compound & space group & theory & remark & energy of mixing from Ba2SrFeO6 and Ca2SrFeO6 in the I4/m structure [meV/atom] \\
\hline
Ba3CaSr2Fe2O12 & P-4 & MS-PBEl & doubtful: it includes the strain energy of another functional's geometry & 22.27 \\